Calculated properties

Eu3InO (Pm-3m); r2SCAN; elongation of the Wulff shape 1; particle flatness (Wulff model) 1; fractional area of the dominant set of symmetry-equivalent faces on the Wulff polyhedron 41 %; area-averaged γ of the equilibrium crystal shape (ECS) 0.761 J m-2; formation energy at a particle size of 5 nm -1.368 eV per atom; sphericity Ψ of the equilibrium particle shape 0.96
ZrPd6Au (P4/mmm); r2SCAN; elongation of the Wulff shape 1.04; particle flatness (Wulff model) 1; area-averaged γ of the equilibrium crystal shape (ECS) 1.63 J m-2; formation energy at a particle size of 5 nm -0.294 eV per atom; sphericity Ψ of the equilibrium particle shape 0.95
Hf6Al7 (R-3m); r2SCAN; elongation of the Wulff shape 1; particle flatness (Wulff model) 1.048; fractional area of the dominant set of symmetry-equivalent faces on the Wulff polyhedron 25 %; area-averaged γ of the equilibrium crystal shape (ECS) 1.94 J m-2; formation energy at a particle size of 5 nm -0.218 eV per atom; sphericity Ψ of the equilibrium particle shape 0.97
Ni2BiTe (P-6m2); r²SCAN+rVV10 (remark: with most of the surface rearranged); elongation of the Wulff shape 1; particle flatness (Wulff model) 1.36; area-averaged γ of the equilibrium crystal shape (ECS) 0.763 J m-2; formation energy at a particle size of 5 nm 0.004 eV per atom; sphericity Ψ of the equilibrium particle shape 0.95
Ti6BN3 (P2_1/m); r2SCAN; elongation of the Wulff shape 1.02; particle flatness (Wulff model) 1.113; fractional area of the dominant set of symmetry-equivalent faces on the Wulff polyhedron 20 %; area-averaged γ of the equilibrium crystal shape (ECS) 2.28 J m-2; formation energy at a particle size of 5 nm -1.153 eV per atom; sphericity Ψ of the equilibrium particle shape 0.93
V5Si3B (P6_3/mcm); r2SCAN; elongation of the Wulff shape 1.03; particle flatness (Wulff model) 1; fractional area of the dominant set of symmetry-equivalent faces on the Wulff polyhedron 30 %; area-averaged γ of the equilibrium crystal shape (ECS) 2.698 J m-2; formation energy at a particle size of 5 nm -0.436 eV per atom; sphericity Ψ of the equilibrium particle shape 0.97
La2NiOsO6 (R-3); r2SCAN; elongation of the Wulff shape 1; particle flatness (Wulff model) 1.04; fractional area of the dominant set of symmetry-equivalent faces on the Wulff polyhedron 33 %; area-averaged γ of the equilibrium crystal shape (ECS) 1.243 J m-2; formation energy at a particle size of 5 nm -2.328 eV per atom; sphericity Ψ of the equilibrium particle shape 0.95
Bi2Ta6O19 (P6_3/mcm); r2SCAN; elongation of the Wulff shape 1.2; particle flatness (Wulff model) 1; area-averaged γ of the equilibrium crystal shape (ECS) 0.97 J m-2; formation energy at a particle size of 5 nm -2.547 eV per atom